Simulation summary

OH-terminated α-cristobalite SiO<sub>2</sub>(101) with 4.9 single Si-OH groups per nm², band of the Si-O stretch of OH bonded to Si (the higher in wavenumber of 2 such; one mode per cell) at the reacting site after the step O-SiMe3* + SiH2(NEt2)2 → O-SiH2(NEt2)* + SiMe3(NEt2) (earlier: SiMe3(NMe2) binds at O-H and loses NMe2 as HNMe2), simulation cell of 1.6 nm² by DFT-PBEsol (remark: such values missed their lab check in r2SCAN+rVV10; the product may have lower forms) → harmonic vibrational wavenumber ν̃ 954 cm⁻¹